[r2SCAN] CoPtNiAl₃ in P4/mmm, No. 123, lithium incorporated on the nickel sublattice, site fraction 1/8: substitutional energy = 1.0 eV
[HSE06] CsPbBr3 in Cmcm, Cl substituting for Br (4-fold site), 1 in 18 (remark: doubtful: it includes the strain energy of another functional's geometry): substitutional energy = -0.2 eV
[PBEsol] LaIn₂Sn in P4/mmm, No. 123, barium incorporated on the lanthanum sublattice, site fraction 1/8: substitutional energy = 0.9 eV
[PBEsol] HfZrGe2 in Pmc21, Ga substituting for Ge (next to 2 Ge, 4 Hf and 3 Zr), 1 in 16: substitutional energy = 0.1 eV